First-principles data

With r2SCAN meta-GGA, we obtain for orthorhombic SrAg$_{4}$Ga (space group Cmmm, no. 65) a Re ε$_{r}$ at 633 nm wavelength of -13 and an Im(ε) at 633 nm of 10. Calculations on Hf2NiAu3Al2 (space group P3m1) with r2SCAN meta-GGA yield an unscreened plasma frequency of 3.23 eV, a √⟨v_F²⟩ of 4.22 ×10⁵ m/s, a ρλ of 21.8 ×10⁻¹⁶ Ω m², a minimum plasma frequency of 1.97 eV, a maximum plasma frequency of 3.70 eV and a product of resistivity and electron mean free path along the most favourable axis of 17.4 ×10⁻¹⁶ Ω m². With r2SCAN meta-GGA, we obtain for orthorhombic Rb$_{2}$AlH$_{2}$F$_{3}$ (space group Cmmm, no. 65) a ΔE$_{hull}$ of 27 meV per atom, a cohesive energy E$_{c}$ of 3.77 eV atom⁻¹ and a ρ of 2.96 g/cm3. Calculations on stibiocolumbite (NbSbO$_{4}$) with r2SCAN meta-GGA yield an elastic constant C$_{11}$ of 166 GPa, an elastic constant C$_{12}$ of 36.4 GPa, an elastic constant C$_{13}$ of 28.9 GPa, an elastic constant C$_{22}$ of 99.2 GPa, an elastic constant C$_{23}$ of 49.7 GPa and an elastic constant C$_{33}$ of 164 GPa. Calculations on triclinic C$_{20}$H$_{16}$F$_{8}$I$_{4}$O$_{4}$ (space group P$\bar{1}$, no. 2) with r²SCAN+rVV10 yield a per-atom electron population of the occupied I(5p) states of 4.8, a mean energy of the filled iodine 5p states measured from the valence band edge of -1.58 eV, a per-atom electron population of the occupied F(2p) states of 5.2 and a mean energy of the filled fluorine 2p states measured from the valence band edge of -6.18 eV. Calculations on Y3BiAs (space group Pnma) with r²SCAN+rVV10 yield a per-atom electron population of the occupied Y(4d) states of 2.1, an occupied Y 4d band center relative to the Fermi level of -2.09 eV, a per-atom electron population of the occupied Bi(6s) states of 1.6, an occupied Bi 6s band center relative to the Fermi level of -11.40 eV, a per-atom electron population of the occupied Bi(6p) states of 3.8 and an occupied Bi 6p band center relative to the Fermi level of -2.97 eV. Calculations on beta-Cr$_{2}$P$_{2}$O$_{7}$ with r²SCAN+U yield a d$_{NN}$(P–O) of 1.51 Å and a d$_{NN}$(Cr–O) of 2.01 Å. Calculations on trigonal Fr$_{3}$Lu(PO$_{4}$)$_{2}$ (space group P$\bar{3}$m1, no. 164) with r2SCAN meta-GGA yield a basal-plane hole effective mass of 18 m0 and a hole effective mass along the c axis of 5.2 m0.